Cd1 F3 Na1 (space group No. 161) (+1% uniaxial deformation along [11-20]) was studied in SevenNet-l3i5 (machine-learned potential), where its volume per atom equals 15 Å³ per atom.

Hg2SnSiAs4 (space group Aem2) was studied in DFT-PBEsol, where its volume per atom equals 26 Å³ per atom.

La1 Mo1 O4 (space group No. 88) was studied in DFT-PBEsol, where its volume per atom equals 14 Å³ per atom.

Within DFT-r2SCAN, Cd2 Hg2 S7 Se1 Zn4 (space group No. 6) is found to have a volume per atom of 23 Å³ per atom.

Cu1 Ni2 Zn1 (space group No. 225) was studied in DFT-HSE06, where its volume per atom equals 11 Å³ per atom.

Co5 Pd2 Pt3 (space group No. 156) was studied in PET-OMat-S (machine-learned potential), where its volume per atom equals 13 Å³ per atom.

As1 Ba4 Br1 Te2 (space group No. 139) was studied in DFT-PBEsol, where its volume per atom equals 40 Å³ per atom.

Ca2MgPt4Ge3 (space group P-4m2) (-2% biaxial strain in the (110) plane) was studied in DFT-r2SCAN, where its volume per atom equals 19 Å³ per atom.